According to hybrid DFT (HSE06), gallium-site manganese in IGZO (InGaZnO4) (P2/m) (Ga and Zn ordered in rows, charge +1, spin 3/2, about Cs symmetry, nucleus: Ga with 5 O at 1.86 to 2.17 Å, 3.36 Å from the atom with the most spin, mean of 2 alike) (remark: the isotropic part lacks core polarization) has an isotropic ⁶⁹Ga hyperfine coupling a of 21.8 MHz and an axial ⁶⁹Ga hyperfine coupling b (A∥ = a + 2b) of 1.33 MHz.
According to transition-state theory on rev-vdW-DF2//r2SCAN+rVV10, the reaction [C2H3O2]* + MoOCl4 → Cl* + [C2H3O2]MoOCl3 at a full inhibitor layer of acetic acid (bound by AcOH + OH* → C2H3O2* + H2O; 3.4 per nm²) on amorphous SiO2 surface with an OH density of 4.1 nm⁻² (at a gas pressure of 10 Pa, in a 1.45 nm² simulation cell) (remark: not checked against measurements; an unconfirmed saddle; one patch of a glass that a learned potential made; the slab has a lower form; with estimated vibrations) has a Arrhenius activation energy of the reaction from the adsorbed state (400 °C) of 1.77 eV, a log10 of the rate constant of the reaction from the adsorbed state in s⁻¹ (400 °C) of -0.1, a log10 of the reverse rate constant in s⁻¹ (400 °C) of 4.7 and a log10 of the reaction probability per collision (400 °C) of -11.4.